Simulation summary

DFT-PBEsol gives C4 Hf1 Nb2 Ti1 (C2/m) (-1.2% biaxial strain in the (001) plane) an average volume per atom of 10.8 Å^3/atom.